First-principles data

gaseous Mo(EtCp)(CO)(NO), name: carbonyl(ethylcyclopentadienyl)(nitrosyl)molybdenum
functional: ωB97M-V//ωB97X-D3(BJ)
energy of the relaxed cation relative to the cation at the neutral geometry: -0.42 eV
E(anion//anion) − E(anion//neutral): -0.29 eV